Within DD-PBE0, an interstitial N2 molecule in amorphous In-Ga oxide (In:Ga = 1:1) (at a site beside a void where it rests at charge 0 as an N2 molecule, with N bonded to In at 2.50 Å, and N bonded to no metal, Fermi level at the conduction band minimum, against N2 gas) (remark: a learned potential made the glass; not checked against measurements; without dispersion; one site in one model) is found to have an E^f (q = 0) of 1.55 eV.
A Si atom (bonded to 1 N at 1.71 Å, 1 H at 1.78 Å and 2 Si at 2.32 to 2.36 Å; bonded to the added H; 1.3 Å into the Si from the interface) at a regular Si-Si bond with added H (charge +1; 1.2 Å into the Si from the interface) in a stack of nitrided SiO₂ film on the Si(001) substrate was studied in DFT-HSE06 (remark: one small model of the interface), where its IAO partial charge on Si in the ground state equals 0.67 e.